First-principles data

formula & system & functional & remark & ΔE_sol (host + bixbyite Y2O3 → doped host + monoclinic HfO2) [eV per Y] \\
\hline
slab model of the orthorhombic Pca21 HfO2 (100) surface (free-standing, 6 cation layers) & yttrium substituted for hafnium in the second cation layer, 2 Y and 1 oxygen vacancy per 51 Å² (1×2) cell, bare surfaces, polar axis along c & one-shot HSE06 on r²SCAN+rVV10 orbitals and geometries & not checked against measurements & 0.539 \\